{"formula": "cesium hexachlorogermanate", "sg": "#225", "xc": "DFT-HSE06", "calculated band-gap energy [eV]": 3.5}